First-principles data

orthorhombic V2Ni4Ge5 (space group Ibam) | r2SCAN+rVV10 | density of states within about 0.4 eV of the Fermi level 0.638 states/eV per atom
trigonal Mo2VPb2Se10 (space group P-3m1) | hybrid DFT (HSE06) | density of states within about 0.4 eV of the Fermi level 0.465 states/eV per atom | spin polarisation near the Fermi level 20.09 % | largest spin moment on one atom 1.796 μB
Sc6GeTe3Se2 (space group C2/m), on the lattice of Y6GeTe3Se2 | DFT (r2SCAN) | density of states within about 0.4 eV of the Fermi level 0.634 states/eV per atom | shear modulus (Hill average) 27.27 GPa | Young's modulus (Hill average) 64.07 GPa | Poisson's ratio (Hill average) 0.175 | longitudinal speed of sound in a polycrystal 3.908 km/s | transverse speed of sound in a polycrystal 2.453 km/s
trigonal Pt3SnZrSe10 (space group P3m1), (0001) biaxial strain, ε = -0.8% | DFT (LDA) | density of states within about 0.4 eV of the Fermi level 0.191 states/eV per atom
monoclinic AgPtCa4 (space group C2/c), +2.4% biaxial strain in (001), no Poisson relaxation | DFT (PBEsol) | density of states within about 0.4 eV of the Fermi level 0.655 states/eV per atom | energy relative to the unstrained cell 6.536 meV/atom | mean in-plane stress, positive in tension 1.624 GPa
Co5NiSn6 (space group Cmmm) | SOGGA11 | density of states within about 0.4 eV of the Fermi level 0.794 states/eV per atom | spin polarisation near the Fermi level -26.90 % | largest spin moment on one atom 0.621 μB
ZrAuIn (space group P-43m) | SCAN | density of states within about 0.4 eV of the Fermi level 0.697 states/eV per atom
Mo3IrPtAl3 (space group P3), P3 order with 50% unlike pairs | DFT (PBEsol) | density of states within about 0.4 eV of the Fermi level 0.808 states/eV per atom | energy relative to the R3 order -4.279 meV/atom
monoclinic Ti2ZrHfTe8 (space group P2/m), -2.25% axial strain in the [100] direction | HSE06+D3(BJ) | density of states within about 0.4 eV of the Fermi level 0.246 states/eV per atom
orthorhombic W9V2Nb (space group Immm) | DFT (PBEsol) | density of states within about 0.4 eV of the Fermi level 0.447 states/eV per atom
tetragonal NiMn3 (space group P-4m2), same cell size and shape as Mn3Rh | BEEF-vdW | density of states within about 0.4 eV of the Fermi level 1.157 states/eV per atom | largest spin moment on one atom 2.594 μB
cubic ZrScP2 (space group Fd-3m) | BLYP | density of states within about 0.4 eV of the Fermi level 0.377 states/eV per atom
Na3Ag3Zn2NiO6 (space group P31m) | revTPSS (remark: doubtful: the average over energy may be far from the value at the Fermi level itself, and can even change the other way) | density of states within about 0.4 eV of the Fermi level 0.294 states/eV per atom
tetragonal Au12MoCr2 (space group I4/m) | DFT (PBEsol) | density of states within about 0.4 eV of the Fermi level 0.615 states/eV per atom | spin polarisation near the Fermi level 48.24 % | largest spin moment on one atom 3.459 μB
monoclinic Au3LaAs2 (space group C2/m) | optPBE-vdW | density of states within about 0.4 eV of the Fermi level 0.212 states/eV per atom
Ge3Pb8C (space group P3m1) | DFT (PBEsol) | density of states within about 0.4 eV of the Fermi level 0.321 states/eV per atom
orthorhombic RuInO3 (space group Pnma) | TM | density of states within about 0.4 eV of the Fermi level 0.465 states/eV per atom | spin polarisation near the Fermi level -47.69 % | largest spin moment on one atom 0.786 μB
rhombohedral IrNb7 (space group R-3m) | optPBE-vdW | density of states within about 0.4 eV of the Fermi level 0.848 states/eV per atom
trigonal MoNbS4 (space group P-3m1) | GFN1-xTB (tight binding) (remark: doubtful: it relaxed to a cell whose proportions differ from the given one's by over 8%) | density of states within about 0.4 eV of the Fermi level 0.464 states/eV per atom
triclinic Sc5LuSe4S4 (space group P-1) | DFT (PBEsol) | density of states within about 0.4 eV of the Fermi level 0.290 states/eV per atom
Y2Pt10In3Ga (space group Amm2), on the lattice of Y2Pt10Al3Ga | DFT (r2SCAN) | density of states within about 0.4 eV of the Fermi level 0.253 states/eV per atom
tetragonal Al2CuCoRu2Ti2 (space group P-4m2), P-4m2 atomic arrangement with 33% mixed pairs | AM05 | density of states within about 0.4 eV of the Fermi level 0.399 states/eV per atom
orthorhombic Zn3MgCa4Ge4 (space group Imm2) | DFT (r2SCAN) | density of states within about 0.4 eV of the Fermi level 0.127 states/eV per atom
trigonal Sn3Si5C8 (space group P3m1) | rev-vdW-DF2 | density of states within about 0.4 eV of the Fermi level 0.196 states/eV per atom